First-principles data

compound & case & functional & result \\
\hline
second transition state in the aqueous cleavage of the Si-O bond of Si((CH2)3NH2)(OH)2-OSiH3 (a cluster model of a low-k film or a silane's monolayer) by H3PO4 & 3 further explicit waters, etchant at 1 mol/L, associative path; at this point: Si-O breaks and H transfer & ωB97M-V/SMD//B3LYP-D4 & Si-O Wiberg bond order (bond to the leaving group) 0.39; intrinsic atomic orbital charge on the central Si 1.76 e; intrinsic atomic orbital charge on the leaving O -0.93 e \\
second transition state in the aqueous cleavage of the Si-O bond of Si(CH3)2-O in the ring Si(CH3)2O(SiH2O)2 (a cluster model of a low-k organosilicate) by HF2⁻ & 3 further explicit waters, etchant at 1 mol/L, associative path; at this point: Si-O breaks and H transfer & ωB97M-V/SMD//B3LYP-D4 & Si-O Wiberg bond order (bond to the leaving group) 0.23; intrinsic atomic orbital charge on the central Si 1.70 e; intrinsic atomic orbital charge on the leaving O -0.99 e \\
second transition state in the aqueous cleavage of the Si-O bond of Si(NH2)2(OH)-OSiH3 (a cluster model of silicon oxynitride) by HF2⁻ with NH4⁺ & 3 further explicit waters, etchant at 1 mol/L, its parts already together, associative path; at this point: H transfer & ωB97M-V/SMD//B3LYP-D4 & Si-O Wiberg bond order (bond to the leaving group) 0.68; intrinsic atomic orbital charge on the central Si 1.89 e; intrinsic atomic orbital charge on the leaving O -1.02 e \\
intermediate in the aqueous cleavage of the Si-O bond of Si(OH)3-OH by acid hydrolysis with H3O⁺ & no further explicit waters, etchant at 1 mol/L, associative path; at this point: adduct & ωB97M-V/SMD//B3LYP-D4 & Si-O Wiberg bond order (bond to the leaving group) 0.38; intrinsic atomic orbital charge on the central Si 1.93 e; intrinsic atomic orbital charge on the leaving O -0.67 e \\
the fourth transition state in the aqueous cleavage of the Si-O bond of Si(OH)2F-OSi(OH)3 (a cluster model of SiO2) by water & 6 further explicit waters, in pure water, associative path; at this point: Si-O breaks & ωB97M-V/SMD//B3LYP-D4 & Si-O Wiberg bond order (bond to the leaving group) 0.10; intrinsic atomic orbital charge on the central Si 1.98 e; intrinsic atomic orbital charge on the leaving O -0.90 e \\
second intermediate in the aqueous cleavage of the Si-O bond of Si(NH2)3-OSiH3 (a cluster model of silicon oxynitride) by HF with H3PO4 & 3 further explicit waters, etchant at 1 mol/L, its parts already together, associative path; at this point: adduct & ωB97M-V/SMD//B3LYP-D4 & Si-O Wiberg bond order (bond to the leaving group) 0.70; intrinsic atomic orbital charge on the central Si 1.86 e; intrinsic atomic orbital charge on the leaving O -1.02 e; Si-F Wiberg bond order (new bond) 0.59 \\
the third intermediate in the aqueous cleavage of the Si-O bond of Si(OSiH3)2(OH)-OH (a cluster model of SiO2) by water & 3 further explicit waters, in pure water, associative path; at this point: adduct & ωB97M-V/SMD//B3LYP-D4 & Si-O Wiberg bond order (bond to the leaving group) 0.37; intrinsic atomic orbital charge on the central Si 1.87 e; intrinsic atomic orbital charge on the leaving O -0.72 e \\
the first transition state in the aqueous cleavage of the Si-O bond of Si(OSiH3)(OH)2-OH (a cluster model of SiO2) by acid hydrolysis with H3O⁺ & 3 further explicit waters, etchant at 1 mol/L, associative path; at this point: Si-O forms and H transfer & ωB97M-V/SMD//B3LYP-D4 & Si-O Wiberg bond order (bond to the leaving group) 0.52; intrinsic atomic orbital charge on the central Si 1.90 e; intrinsic atomic orbital charge on the leaving O -0.78 e; Si-O Wiberg bond order (forming bond) 0.36 \\
first intermediate in the aqueous cleavage of the Si-O bond of Si(NH2)(OH)2-OSiH3 (a cluster model of silicon oxynitride) by OH⁻ with N(CH3)4⁺ & 3 further explicit waters, etchant at 1 mol/L, its parts already together, associative path; at this point: adduct & ωB97M-V/SMD//B3LYP-D4 & Si-O Wiberg bond order (bond to the leaving group) 0.53; intrinsic atomic orbital charge on the central Si 1.81 e; intrinsic atomic orbital charge on the leaving O -1.04 e \\
TS2 (Si–O bond cleavage, SiO2 model cluster Si(OSiH3)(OH)2-OH, aqueous H3PO4 + H3O⁺ etchant) & 3 further explicit waters, etchant at 1 mol/L, its parts already together, associative path; at this point: Si-O breaks & ωB97M-V/SMD//B3LYP-D4 & Si-O Wiberg bond order (bond to the leaving group) 0.20; intrinsic atomic orbital charge on the central Si 1.92 e; intrinsic atomic orbital charge on the leaving O -0.73 e \\
the intermediate in the aqueous cleavage of the Si-O bond of Si(CH=CH2)(CH3)2-OSiH3 (a cluster model of a silylated oxide or low-k film) by F⁻ & 3 further explicit waters, etchant at 1 mol/L, associative path; at this point: adduct & ωB97M-V/SMD//B3LYP-D4 & Si-O Wiberg bond order (bond to the leaving group) 0.47; intrinsic atomic orbital charge on the central Si 1.52 e; intrinsic atomic orbital charge on the leaving O -1.01 e; Si-F Wiberg bond order (new bond) 0.33 \\
transition state in the aqueous cleavage of the Si-O bond of Si(C2H5)(CH3)2-OSiH3 (a cluster model of a silylated oxide or low-k film) by acid hydrolysis with H3O⁺ & 3 further explicit waters, etchant at 1 mol/L, direct path with no adduct; at this point: Si-O forms, Si-O breaks and 2 H transfers & ωB97M-V/SMD//B3LYP-D4 & Si-O Wiberg bond order (bond to the leaving group) 0.45; intrinsic atomic orbital charge on the central Si 1.50 e; intrinsic atomic orbital charge on the leaving O -0.84 e; Si-O Wiberg bond order (forming bond) 0.16 \\
the intermediate in the aqueous cleavage of the Si-O bond of Si(OH)2F-OSiH3 (a cluster model of SiO2) by OH⁻ & 4 further explicit waters, etchant at 1 mol/L, associative path; at this point: adduct & ωB97M-V/SMD//B3LYP-D4 & Si-O Wiberg bond order (bond to the leaving group) 0.53; intrinsic atomic orbital charge on the central Si 1.89 e; intrinsic atomic orbital charge on the leaving O -1.02 e \\
fifth transition state in the aqueous cleavage of the Si-O bond of SiF3-OSi(OH)3 (a cluster model of SiO2) by acid hydrolysis with H3O⁺ & 2 further explicit waters, etchant at 1 mol/L, associative path; at this point: Si-O breaks & ωB97M-V/SMD//B3LYP-D4 & Si-O Wiberg bond order (bond to the leaving group) 0.16; intrinsic atomic orbital charge on the central Si 2.01 e; intrinsic atomic orbital charge on the leaving O -0.86 e \\
first transition state in the aqueous cleavage of the Si-O bond of Si-OH at a bridgehead of the cage Si(OSiH2O)3SiH (a cluster model of SiO2) by OH⁻ & 3 further explicit waters, etchant at 1 mol/L, associative path; at this point: Si-O forms and H transfer & ωB97M-V/SMD//B3LYP-D4 & Si-O Wiberg bond order (bond to the leaving group) 0.78; intrinsic atomic orbital charge on the central Si 1.90 e; intrinsic atomic orbital charge on the leaving O -0.91 e; Si-O Wiberg bond order (forming bond) 0.17 \\
transition state of the first step in aqueous-phase Si-O cleavage of the SiO2 model compound Si(OH)3-OSi(OH)3 by H2O & 6 further explicit waters, in pure water, associative path; at this point: Si-O forms & ωB97M-V/SMD//B3LYP-D4 & Si-O Wiberg bond order (bond to the leaving group) 0.69; intrinsic atomic orbital charge on the central Si 1.89 e; intrinsic atomic orbital charge on the leaving O -1.02 e; Si-O Wiberg bond order (forming bond) 0.25 \\